Computed values

ZrAuCu4 in F-43m, neutral Au vacancy, 24-atom cell; r2SCAN meta-GGA; density of states within about 0.4 eV of the Fermi level: 0.463 states/eV per atom
TiCu2Al in Fm-3m; DFT-LDA; density of states within about 0.4 eV of the Fermi level: 0.455 states/eV per atom
Nb14WRh in Cmmm, neutral W antisite on the Nb site (site 3 of 6), supercell size: 32 atoms; DFT (PBEsol); density of states within about 0.4 eV of the Fermi level: 1.009 states/eV per atom
Ag5Al3 in P-4m2, neutral B at an interstitial site, supercell size: 32 atoms; r2SCAN meta-GGA; density of states within about 0.4 eV of the Fermi level: 0.276 states/eV per atom
In3AlN3P in P3m1, O substituting for N (next to 1 Al), 1 of 12 replaced; HSE06 hybrid DFT; density of states within about 0.4 eV of the Fermi level: 0.067 states/eV per atom
Fe4TiSi3 in P4/mmm, P substituting for Si (site 1 of 3), 1 of 12 replaced; DFT (PBEsol); density of states within about 0.4 eV of the Fermi level: 0.586 states/eV per atom
monoclinic barium bismuth oxide in C2/m, C substituting for O (3-fold site), 8.33% C substitution; r2SCAN meta-GGA; density of states within about 0.4 eV of the Fermi level: 0.151 states/eV per atom
VMo2TaS8 in Pmm2; HSE06 hybrid DFT; density of states within about 0.4 eV of the Fermi level: 0.304 states/eV per atom
Ca2Cu3Zn in Fmmm, neutral Zn antisite on the Cu site (site 1 of 2), supercell size: 36 atoms; r²SCAN+rVV10; density of states within about 0.4 eV of the Fermi level: 0.442 states/eV per atom
Y3Cu2Ga7 in C2/m, neutral Cu vacancy, 36-atom cell; HSE06 hybrid DFT; density of states within about 0.4 eV of the Fermi level: 0.292 states/eV per atom
WC-type zirconium monotelluride, P substituting for Te, 1 of 18 replaced; HSE06 hybrid DFT; density of states within about 0.4 eV of the Fermi level: 0.182 states/eV per atom
Mn13Fe3 in Amm2, Zn substituting for Fe (next to 2 Fe and 10 Mn), 1 of 6 replaced; r2SCAN meta-GGA (remark: doubtful: two programs disagree under PBEsol); density of states within about 0.4 eV of the Fermi level: 0.676 states/eV per atom; spin polarisation near the Fermi level: -53.09 %; net spin moment of the cell: 112.1 μB; largest spin moment on one atom: 3.868 μB